{"formula": "rutile TiO2", "sg": "P42/mnm", "case": "Ir on Ti's site, in the growth that favours it most", "xc": "r²SCAN with HSE06 band edges", "remark": "further charges may be stable", "formation energy with Fermi level at valence band top (charge +3) [eV]": -2.79, "formation energy with Fermi level at valence band top (charge +2) [eV]": -2.11, "formation energy with Fermi level at valence band top (charge +1) [eV]": -0.98, "formation energy with Fermi level at valence band top (charge 0) [eV]": 0.63}